Simulation summary

HSEsol predicts that Cd2HgS2Se(010) surface (Imm2, orthorhombic) (4.2 Å thick) has a theoretical Eg of 2.43 eV. HISS predicts that SrNiTeO6 (P312, trigonal) has a theoretical Eg of 3.99 eV. r2SCAN predicts that β-AgGaO2(100) surface (8.2 Å thick) has a theoretical Eg of 0.66 eV. Measurements on bulk AgGaO2 (β, cristobalite structure, Pna21) find a band gap of 2.18 eV. HSE12s+SOC predicts that CrB-type YGe(110) surface (Cmcm, orthorhombic) (15.8 Å thick) has a theoretical Eg of 0.00 eV. In the lab, bulk YGe (Cmcm) shows a band gap of 0 eV (metallic, no gap).